DFT results

Q: What does HSE06 give for aluminum at a substitutional site paired with aluminum at a substitutional site in silicon (charge -1, spin 1/2, about D3d symmetry, nucleus: Si with 4 Si at 2.35 to 2.36 Å, 5.86 Å from the atom with the most spin, mean of 6 alike)?
A: The net spin on the atom (in its Voronoi cell) is 0.011 electrons, the net s spin on the atom (in its PAW sphere) is 0.001 electrons and the net p spin on the atom (in its PAW sphere) is 0.004 electrons.